Crystal & Space group & Theory & Result \\
\hline
LiAgNpCl₆ (lithium silver neptunium chloride) & No. 163 & r²SCAN+U & Np-site μ_spin magnitude (incl. SOC) 2.74 μ_B; total spin mag. moment incl. SO coupling 2.87 μB per formula unit \\
Li₂MgHgF₈ (lithium magnesium mercury fluoride) & No. 65 & r²SCAN & Hg-site μ_spin magnitude (incl. SOC) 0.52 μ_B \\
Hf-Zr-Co compound HfZr₃Co₈ & No. 160 & r²SCAN & Hf-site μ_spin magnitude (incl. SOC) 0.29 μ_B; Zr-site μ_spin magnitude (incl. SOC) 0.34 μ_B; Co-site μ_spin magnitude (incl. SOC) 1.37 μ_B; total spin mag. moment incl. SO coupling 8.04 μB per formula unit \\
Yb(HF)(BF₄)₂F & No. 11 & r²SCAN & Yb-site μ_spin magnitude (incl. SOC) 0.89 μ_B; total spin mag. moment incl. SO coupling 0.92 μB per formula unit \\